Computed values

Sr7H12Cl2 in P-6, at 300 K by DFT (r2SCAN) -> frequency below which heat is carried in 100 nm grains (50%) 82 cm-1, frequency below which heat is carried in 100 nm grains (90%) 125 cm-1
trigonal Ag2 Ca1 S2 in P-3m1, trigonal by DFT (r2SCAN) -> electronic permittivity 6.46, ionic permittivity 8.06, refractive index 2.54, birefringence 0.084, reflectance below the gap 0.189, electronic polarisability 16.0 Å³ per formula unit